DFT results

| Crystal | Symmetry | System | Method | Remark | Result | measured |
|---|---|---|---|---|---|---|
| SnGe | P63mc, No. 186 | - | PET-OMat-S (machine-learned potential) | - | energy relative to the P3m1 phase -45.27 meV per atom | - |
| YScBi2O6 | R3 | - | GGA-PBEsol | - | harmonic average of the effective mass of holes over crystal directions 0.720 m₀ | - |
| L10 CuNi | - | - | GGA-PBEsol | - | ΔHf 0.05 eV atom⁻¹ | - |
| MgCaNH | I41md, No. 109 | (100)-plane biaxial strain: +0.75% | DFT-LDA | - | strain energy 0.723 meV per atom; mean in-plane stress σ∥ (positive = tensile) 1.200 GPa | - |
| CoRh | R-3m, No. 166 | - | GGA-PBE | - | a-axis lattice constant 2.642 Å; unit cell dimension c 12.70 Å; ρ_calc 10.50 g cm⁻³; average distance from each atom to its closest neighbor 2.609 Å | - |
| Cd2SeTe | P3m1, No. 156 | - | GGA-PBEsol | - | bulk modulus K 45 GPa | - |
| LiSbO2 | Pmma | +1% biaxial strain in the (001) plane | GGA-PBE | - | d_max from Sb to its first coordination shell 2.236 Å; out-of-plane strain normal to (001) -0.851 % | - |
| CrPCl | P3m1 | - | rev-vdW-DF2 | - | ΔHf -0.39 eV atom⁻¹ | - |
| HfAl2PbO6 | Imm2, No. 44 | - | RPBE | doubtful: it includes the strain energy of another functional's geometry | ΔHf -2.46 eV atom⁻¹ | - |
| Co4Mn2SiSb | R-3m, No. 166 | - | GGA-PBE | - | net magnetization 1.33 μB/atom | - |
| zirconium orthosilicate | R-3m, No. 166 | under an applied pressure of 4 GPa | GGA-PBE | - | theoretical energy band gap 3.76 eV | ZrSiO4 (body-centred tetragonal, I41/amd) at ambient pressure: band gap 6.5 eV (approximate experimental value) |
| In3Ga3Al2As8 | P3m1 | -2.4% biaxial strain in the (0001) plane | GGA-PBE | - | out-of-plane strain normal to (0001) 1.121 % | - |